DFT results

formula; symmetry; case; functional; remark; result
Si-N bond-breaking reaction in wet etching of silicon nitride (modeled as a Si(NH₂)F₂-N(SiH₃)₂ cluster) by aqueous HF₂⁻ with NH₄⁺; -; 3 further explicit waters, etchant at 1 mol/L, its parts already together, associative path; ωB97M-V/C-PCM//B3LYP-D4; this method missed its lab check; "Gibbs energy of the fourth intermediate relative to the separated reactants (adduct, 25 °C) -41.2 kJ/mol; Gibbs energy of the fifth transition state relative to the separated reactants (Si-N breaks, 25 °C) -32.8 kJ/mol; Gibbs energy of the product complex relative to the separated reactants (25 °C) -100.4 kJ/mol"
aqueous GaCl₂(H₂O)-OGa(OH)₂(H₂O) + HCl reaction (Ga–O cleavage, Ga₂O₃ cluster model); -; 3 further explicit waters, etchant at 1 mol/L, its parts already together, a path on which the metal first binds the new group; ωB97M-V/SMD//B3LYP-D4; "this method missed its lab check; includes the metal's uptake of water; the metal may hold too few waters; forms with a further bridge, which can be much lower, were left out"; "electronic energy of the reactant complex relative to the separated reactants -111.5 kJ/mol; electronic energy of the first transition state relative to the separated reactants (Ga-Cl forms) -83.6 kJ/mol; electronic energy of the intermediate relative to the separated reactants (with the bond whole and a new group other than water on the metal) -103.4 kJ/mol; electronic energy of the second transition state relative to the separated reactants (Ga-O breaks) -84.6 kJ/mol; electronic energy of the product complex relative to the separated reactants -86.7 kJ/mol"
an extra W atom in amorphous W36Si14N50; -; relaxed from the largest voids, mean over sites; r2SCAN; "this method missed its lab check; a learned potential made the glass; other atoms move most in some hops; single hops understate the barrier to diffusion"; barrier of the easiest single hop 1.89 eV
gas-phase dissociation Hf(OMe)4(PMe3) → Hf(OMe)3(PMe3) + OCH3; -; -; r2SCAN-D4//ωB97X-D3(BJ); not checked against measurements; bond dissociation energy at 0 K 4.77 eV
(101) surface of α-cristobalite SiO₂ with OCH₃ at a coverage of 4.9 nm⁻²; -; "Ga atom (in C2H6Ga; bonded to 2 C, and to O of the surface) of reacted GaMe3 (split into C2H6Ga (on O) and C2H6 (with CH3 from the slab, with no bond to the surface)), coverage 0.61 per nm²"; r2SCAN ΔSCF on r2SCAN+rVV10 geometries; "not checked against measurements; other products may be lower"; "core-level Ga 2p3/2 binding-energy shift (relative to Ga bonded to 3 C in gaseous GaMe3) -1.25 eV; initial-state part of the Ga 2p3/2 shift (relative to Ga bonded to 3 C in gaseous GaMe3) -0.61 eV; final-state (screening) part of the Ga 2p3/2 shift (relative to Ga bonded to 3 C in gaseous GaMe3) -0.64 eV"
baddeleyite (zirconia); -; substitutional Al on the Zr site paired with substitutional N on the O site (AlZr–NO), charge -1, spin 1/2, on the O site with 3 Zr at a mean 2.09 Å, about C1 symmetry, nucleus: O with 3 Zr at 2.05 to 2.16 Å, 2.82 Å from the atom with the most spin; HSE06; this charge is never the stable one; net p spin on the atom (in its PAW sphere) 0.024 electrons
the reactant complex of the gas-phase ligand exchange ZrHCl3 + AlH3 → ZrH2Cl2 + AlH2Cl; -; singlet; ωB97X-D3(BJ); -; "Zr-Cl distance (bond that the reaction breaks) 2.33 Å; Zr-Cl Mayer bond order (bond that the reaction breaks) 1.12; Al-H distance (bond that the reaction breaks) 1.66 Å; Al-H Mayer bond order (bond that the reaction breaks) 0.61; Zr-H distance (bond that the reaction forms) 2.10 Å; Zr-H Mayer bond order (bond that the reaction forms) 0.34"
I adatom on CH₂CHCH₂-precovered, Si-terminated CoSi₂(111) (6.3 CH₂CHCH₂ per nm²); -; 1.12 nm² cell; r2SCAN+rVV10//rev-vdW-DF2; "the same calculation in rev-vdW-DF2 missed its lab check on clean surfaces; the surface itself rearranges; the layer rearranges into a higher form than its reference, and a lower one may exist; the search may have missed a lower arrangement of the layer"; "adsorption energy (negative if bound) -1.63 eV; change in adsorption energy from the clean surface (positive if weaker) 1.01 eV"
IrAl(110)/Pca2_1-Hf₀.₅Zr₀.₅O₂(001)/IrAl(110) heterostructure under short-circuit boundary conditions; -; 8 cation planes thick, ordered alloy, CsCl-type IrAl strained to fit the film, abrupt single-domain model, polarization counted from cubic fluorite, polarized from bottom to top, with one O moved from the film's outermost layer into the electrode at the top interface, one per 79 Å², neutral cell, planes counted from the interface that the polarization points away from; r2SCAN+rVV10; "not checked against measurements; an electrode reconstructed; the defect may be spread over several sites"; "defect-induced band shift relative to the Fermi level in cation plane 7 -0.21 eV; defect-induced band shift relative to the Fermi level in cation plane 8 -0.07 eV"
HfO2; Pca21; La on Hf's site next to interstitial H, charge 0, C1 symmetry, local vibrational mode: the 2nd highest of 2, a bend or wag of H across its bond to O; r2SCAN; -; "share of the mode's kinetic energy (on the defect's H) 0.92; share of the mode's kinetic energy (on an O 0.97 Å from the defect's H) 0.04"
nickel monosilicide; Pnma; substitutional Bi on the Ni site (BiNi), rich limits set by the pure elements or spontaneous vacancies, ignoring other compounds; PBEsol on r2SCAN geometries; not checked against measurements; "solution energy (Ni-rich, Bi from bulk Bi) 6.22 eV; solution energy (Si-rich, Bi from bulk Bi) 5.04 eV"
bare Al(111) slab; -; "C atom (bonded to 3 H and N; one of 6 alike) of intact adsorbed ZrCp(NMe2)3, coverage 0.91 per nm²"; r2SCAN on r2SCAN+rVV10 geometries; partly dissociated, with a bond stretched by over 18%; "Bader charge of C (ground state) 0.29 e; range of the initial-state C 1s shifts over the like atoms (highest less lowest) 0.26 eV"
Ta-terminated (0001) face of θ-TaN; -; ordered monolayer of the phosphonic acid C8H19O3P (R-PO(OH)2 → RPO3H* + ½ H2, R = octyl), 3.36 molecules per nm², 1 per cell; BEEF-vdW on rev-vdW-DF2 geometries; not checked against measurements; work function of the uncoated surface 5.25 eV
a-Ta₂O₅ with 4.7 surface OH sites per nm²; -; etch step *Ta + *OH + HBr(g) → *Ta-Br + H2O(g) (HBr turning OH into H2O), at a site with one Ta that starts bonded to O at 1.86, O at 1.90, O at 1.93, O at 1.97, O at 2.16 and O at 2.17 Å, 1.27 nm² cell; HSE06-D3(BJ)//r2SCAN+rVV10; "one patch of a glass that a learned potential made; the surface is metastable, as it has a lower form"; "calculated gap of the thin slab with its surface states (before the step) 4.80 eV; highest occupied level of the slab (before the step, relative to vacuum) -7.42 eV; lowest unoccupied level of the slab (before the step, relative to vacuum) -2.62 eV; calculated gap of the thin slab with its surface states (after the step, with any gaseous product gone) 4.61 eV; highest occupied level of the slab (after the step, with any gaseous product gone, relative to vacuum) -7.84 eV; lowest unoccupied level of the slab (after the step, with any gaseous product gone, relative to vacuum) -3.23 eV"
bare, unpassivated (100) MgO; -; C atom (bonded to 2 F and C) of intact adsorbed hexafluorobutadiene, coverage 0.71 per nm²; PBEsol ΔSCF on r2SCAN+rVV10 geometries; "its lab check passed, but had no case like this; at best metastable, as a reacted form is lower; less sure, as electrons probably drifted into a level that the hole pulls down"; core-level C 1s binding energy (from the vacuum level of the adsorbate-free surface, calibrated to one measured line) 293.89 eV
bare rhodium (111) substrate; -; band of the antisymmetric C-H stretch of CH3 bonded to two Rh (one mode per cell) at the reacting site after the step OMe* → O* + CH3* (earlier: OMe is adsorbed alone), 1.0 nm² cell; PBEsol; the product may have lower forms; mean length of the stretching bonds 1.106 Å
a 3-atom Cu cluster on bare IrO2(110); -; unreacted with the surface; r2SCAN+rVV10; "this method missed its lab check; may include a change of the surface itself; the thin slab distorts"; energy of the heaped or upright form less the flat-lying form 0.81 eV
bare iridium (111) substrate; -; "band of the antisymmetric Si-F stretch of F bonded to Si (the lower in wavenumber of 2 such; one mode per cell) at the reacting site before the step F* + SiF3* → SiF4 (earlier: SiF4 dissociates at its bond to F), 1.0 nm² cell"; rev-vdW-DF2; -; mean length of the stretching bonds 1.608 Å
Al(CH3)3 adsorbed on Al-terminated θ-CuAl2(001) precovered with 2.2 Me-amd per nm²; -; 1.83 nm² cell, Me-amd: N,N'-dimethylacetamidinate; r2SCAN+rVV10//rev-vdW-DF2; "the same calculation in rev-vdW-DF2 missed its lab check on clean surfaces; the layer has a lower arrangement that the search missed; the clean surface's cell may differ in width"; change in adsorption energy from the clean surface (positive if weaker) -0.11 eV
an O vacancy with 2 N in place of 2 O beside it near the interface of amorphous HfO2 on amorphous In2O3; -; 2.0 Å into the amorphous HfO2 from interface 1; HSE06; "one site in one model; the defect moves or rebonds away from this site; a nearby site is lower; a lower state of another sort isn't counted; includes a wider rearrangement of the stack; an unsure charge correction; this method missed its lab check"; transition level above valence band of amorphous In2O3 (+6/+3) 1.98 eV
an intermediate of the gas-phase protolysis Ta(OH)2Br3 + H2O → Ta(OH)3Br2 + HBr; -; singlet, whose only reacting bonds are the old H-O and the new Ta-O; PBE0-D3(BJ)//ωB97X-D3(BJ); not checked against measurements; enthalpy at 298 K relative to the separated reactants -12.3 kJ/mol
GaN(0001) with OH on three of every four top Ga atoms and H₂O on the fourth, with adsorbed N₂H₄; -; coverage 0.95 per nm², intact; r2SCAN+rVV10; "the slab has an unscreened polarization field; the surface is metastable, as it has a lower form; at best metastable, as a reacted form is lower in r2SCAN+rVV10"; "shortest hydrogen bond (O-H···N, from the surface's H to the acceptor) 1.65 Å; largest change in N-H bond length on adsorption 0.012 Å; largest change in N-N bond length on adsorption -0.001 Å"
Ga dangling bond (backed by three N) with added NH2 near the interface of Al2SiO5 on GaN(0001); -; 0.8 Å into the GaN from interface 1, the Ga face, (0001), of GaN against Al2SiO5; r2SCAN; "one site in one model; the site was built around H, so may be tight; a lower structure may be missing; its depth differs with its charge; not checked against measurements"; binding energy (positive if bound) relative to a free NH2 radical (charge +1 before and after) 0.47 eV
Hf on Ga's site near the interface of amorphous HfO2 on amorphous InGaZnO4; -; 3.3 Å into the amorphous InGaZnO4 from interface 1, at a site bonded to 4 O; HSE06; one site in one model; "net spin moment (charge state +1) 0.00 μB; length of the Hf atom's shortest bond, to O (charge state +1) 2.025 Å; intrinsic atomic orbital (IAO) charge of the Hf atom (charge state +1) 1.63 e"
ZrSiO4; I41/amd; Ag on Zr's site; HSE06; this charge state isn't settled; "distance from the Ag atom to its nearest neighbour, O (charge -2) 2.19 Å; displacement of the Ag atom from the lattice site (charge -2) 0.00 Å; distance from the Ag atom to its nearest neighbour, O (charge -3) 2.29 Å; displacement of the Ag atom from the lattice site (charge -3) 0.00 Å"
GaAlAs₂ (P-4m2) doped with tellurium to 3.4×10²⁰ cm⁻³ (1.56% of the arsenic sites); -; ordered alloy, periodic array of neutral dopants, at the undoped r2SCAN lattice, no spin-orbit coupling; TASK on r2SCAN geometries; the same calculation in HSE06 missed its lab check; "optical effective mass along c (undoped host with as many electrons in rigid bands) 0.320 m_e; optical effective mass perpendicular to c (undoped host with as many electrons in rigid bands) 0.265 m_e"
aqueous-phase hydrolysis of the Al-P linkage by water in the Al(OH)₂(H₂O)-PH₂ cluster representing AlP; -; 3 further explicit waters, in pure water, an alternative to the lowest path found, hydrolysis; ωB97M-V/C-PCM//B3LYP-D4; "this method missed its lab check; the metal has fewer neighbors than in many solids, so may react far more easily than its film; the metal may hold too few waters; ωB97M-V's barriers on metals are below measured ones"; Gibbs energy barrier at 25 °C (largest rise from the reactants or any minimum reached first) 49.5 kJ/mol
cubic indium phosphide; F4̄3m; antisite P on the In sublattice paired with substitutional Se on the P site (PIn–SeP), charge +1; r2SCAN; "such values missed their lab check, which had only other elements; one k-point can split like atoms by about 0.3 eV"; "initial-state P 2p binding-energy shift from the perfect crystal (one atom 1.6 Å from the defect's centre) 1.56 eV; initial-state P 2p binding-energy shift from the perfect crystal (mean over 3 atoms 3.1 Å from the defect's centre) 0.88 eV; initial-state In 3d binding-energy shift from the perfect crystal (mean over 3 atoms 3.4 Å from the defect's centre) 0.29 eV; initial-state In 3d binding-energy shift from the perfect crystal (mean over 6 atoms 4.3 Å from the defect's centre) 0.46 eV; initial-state P 2p binding-energy shift from the perfect crystal (mean over 3 atoms 5.3 Å from the defect's centre) 0.14 eV"
β-Si₃N₄(0001) with a mixed termination of 6.0 NH and 6.0 Cl per nm²; -; etch step (*N)2(*NH)SiCl + HF(g) → (*N)(*NH)SiClF + *NH (HF breaking the Si-N back bond (to *N)), 1.50 nm² cell; r2SCAN+rVV10; -; change in the cell's outward dipole (with the products adsorbed, from the surface before the step) -0.06 e Å
initially clean Mo(110) with 7.2 H atoms added per nm²; -; recoil ejection of Mo from the surface, kick along the outward normal to the Mo atom, which has 10 Mo-Mo and 2 Mo-H bonds to the surface and lies 1.11 Å below the highest atom, 0.84 nm² cell at 0 K; r2SCAN; this method missed its lab check on differences between elements' cohesive energies; frozen-atom removal energy (to take neutral Mo far away with every atom frozen) 7.60 eV
unsupported (001) nanosheet comprising 6 cationic layers of orthorhombic Pca21-Hf₀.₅Zr₀.₅O₂; -; polar axis c, Hf and Zr in alternate planes, 1×2 cell, with 2 × (OH⁻ added on the positive face and H⁺ added on the negative face), doped with 1 Ba for Hf and 1 O vacancy per 53 Å² cell, dopants in the outermost cation layer at the polarization's positive face; r2SCAN on r2SCAN+rVV10 geometries; "not checked against measurements; includes a lasting rearrangement of the host"; solution energy (taking up rock-salt BaO and giving off monoclinic HfO2) -1.842 eV per Ba
the aqueous oxidation of the Si-H bond of SiH3-H by H2O2 with HCl; -; 3 further explicit waters, etchant at 1 mol/L, its parts already together, one-step oxidation; ωB97M-V/SMD//B3LYP-D4; this method missed its lab check; "gas-phase electronic part of the Gibbs energy barrier at 25 °C 147.9 kJ/mol; continuum solvation part of the Gibbs energy barrier at 25 °C -42.6 kJ/mol; zero-point part of the Gibbs energy barrier at 25 °C 1.6 kJ/mol; thermal enthalpy part of the Gibbs energy barrier at 25 °C -1.4 kJ/mol; entropic (-TΔS) part of the Gibbs energy barrier at 25 °C 42.2 kJ/mol"